indium(II) telluride, two-dimensional structure
functional: WC
CBM depth below vacuum: 4.2 eV

trigonal Cd₃SeTe₂ in P3m1
functional: DFT (LDA)
lattice parameter a: 4.429 angstrom
cell length c: 10.82 angstrom
volumetric mass density: 6.063 g/cm³
mean distance to the closest neighbouring atom: 2.680 angstrom
minimum interatomic distance: 2.599 angstrom

monoclinic ordered In₀.₈Al₀.₂P₀.₄As₀.₆ in C2
functional: DFT (PBE)
remark: doubtful: it includes the strain energy of another functional's geometry
enthalpy of formation: -0.3 eV atom⁻¹

(11-20)-oriented rhombohedral lithium aluminum disulfide surface in R3m, 11.3 Å thick film
functional: hybrid DFT (HSE06)
calculated band-gap energy: 3.2 eV

orthorhombic ordered Mg₀.₃₇₅Zn₀.₆₂₅Te in Pmm2, neutral Te vacancy (site 5 of 5), supercell of 32 atoms
functional: HSE06@PBE
calculated widest DOS gap near the Fermi level E_F: 1.881 eV
calculated HOMO-LUMO energy gap ΔE_HL: 1.881 eV

(11-20)-oriented rhombohedral dicesium oxide surface in R-3m, 6.4 Å thick film
functional: DFT (LDA)
CBM depth below vacuum: 2.0 eV
measured: Cs2O (R-3m): electron affinity 0.6 eV

tungsten(IV) sulfide, neutral S vacancy in a sheet, supercell of 36 atoms
functional: DFT (PBE)
distance between the outermost atomic planes: 3.263 angstrom
mean outward relaxation of the nearest neighbours around the defect: -0.021 angstrom
largest displacement magnitude among host-lattice atoms: 0.094 angstrom

LiSbTe2 in P-421m, (100) surface, 14.6 Å film
functional: rev-vdW-DF2
calculated E_g (direct): 0.774 eV

(11-20)-oriented rhombohedral ordered Mg₀.₅Zn₀.₅Se surface in R3m, 8.2 Å thick film
functional: DFT (PBEsol)
CBM depth below vacuum: 3.7 eV

PdTa2Se5, neutral Pd vacancy in a sheet, 32-atom cell
functional: WC
calculated HOMO-LUMO energy gap ΔE_HL: 0.000 eV

MoVS3Se in P3m1, neutral Se vacancy, 24-atom cell
functional: PBE+D3(BJ)
mean outward relaxation of the nearest neighbours around the defect: -0.038 angstrom
largest displacement magnitude among host-lattice atoms: 0.047 angstrom

trigonal ordered W₀.₅Mo₀.₅Se₁.₅Te₀.₅ in P3m1, neutral Mo vacancy (next to 6 Se), supercell of 36 atoms
functional: DFT (LDA)
remark: doubtful
net μ_spin per cell: 0.365 μ_B
maximum atom-resolved spin moment: 0.071 μ_B